AM05 gives the (11-20) surface plane of Hg2STe (R3m) (4.4 Å film) a surface formation energy of 0.2 J/m².